Computed values

Compound; Space group; System; Method; Remark; Refractive index (RI); Refractive index anisotropy (Δn); lab value
calcium tungstate; No. 88; -; PBE+D3; of the electrons alone, at long wavelengths; 1.95; 0.0165; refractive index 1.918 (scheelite, at 589 nm), size of the birefringence 0.016 (scheelite, single crystal, at 589 nm)
NaCl-type barium sulfide; -; on the r2SCAN+rVV10 structure; r2SCAN+rVV10 with independent particles and HSE06's gap, at long wavelengths; -; 2.10; 0.000; refractive index 2.155 (at 589 nm, 298 K)
ceria (CeO₂); -; -; B3LYP; of the electrons alone, at long wavelengths; 2.44; 0.000; refractive index 2.4
thortveitite-type manganese pyrophosphate; -; -; BLYP; of the electrons alone, at long wavelengths; 1.84; 0.0573; refractive index 1.695 (at 589 nm)
antifluorite magnesium germanide; -; on the r2SCAN structure; r2SCAN with independent particles and G0W0's gap; at long wavelengths; 3.54; 0.000; refractive index 3.9 (at 550 nm, approximate value)
Ba₉SrTi₁₀O₃₀; No. 75; -; PBE0; of the electrons alone, at long wavelengths; 2.21; 0.109; -
rock-salt rubidium chloride; -; -; B3LYP; of the electrons alone, at long wavelengths; 1.47; 0.000; refractive index 1.494 (NaCl type, at 589 nm, 291 K)
Dy3Ga5O12; Ia-3d; -; revPBE; of the electrons alone, at long wavelengths; 2.05; 0.000; -